Computed values

Crystal; Symmetry; Functional; Volume [A^3/atom]
ZnSi₂N₂Br₄; #4; r2SCAN meta-GGA; 22.8
BOBr; #76; r2SCAN meta-GGA; 23.4
TlZn₄KSb₄; #79; r2SCAN meta-GGA; 26.4
Cs₂ZrB₂O₆; #166; r2SCAN+rVV10; 15.3